crystal, case, theory, remark, result
free-standing (100) slab of polar orthorhombic (Pca21) Hf₀.₅Zr₀.₅O₂ with 6 cation layers, "polar axis c, Hf and Zr in alternate planes, 1×2 cell, bare, doped with 1 N for O and 1 F for O per 51 Å² cell, dopants in the outermost cation layer at the face with the lower vacuum level before doping", r²SCAN+rVV10, not checked against measurements; the doped film is only metastable; the k-mesh can miss a band edge, vacuum level minus VBM at the face whose vacuum level was higher before doping 7.59 eV; vacuum level minus VBM at the face whose vacuum level was lower before doping 7.01 eV; EA at the face with the higher vacuum level prior to doping 3.72 eV; EA at the face with the lower vacuum level prior to doping 3.15 eV; calculated energy band gap (counting any surface states) 3.86 eV
a free-standing (001) film of 6 cation layers cut from polar orthorhombic (Pca21) ZrO2, "polar axis c, 1×2 cell, with 2 × (OH⁻ added on the positive face and H⁺ added on the negative face), doped with 1 N for O and 1 F for O per 53 Å² cell, dopants in the outermost cation layer at the polarization's negative face", r²SCAN+rVV10, not checked against measurements; sensitive to the arrangement of H; the k-mesh can miss a band edge, ionisation energy of the positively polarised face 6.81 eV; VBM depth below the vacuum level of the negative polar face 6.64 eV; electron affinity (EA) on the face with positive polarisation charge 2.77 eV; depth of the conduction band minimum below the vacuum level of the negative polar face 2.60 eV; calculated energy band gap (counting any surface states) 4.04 eV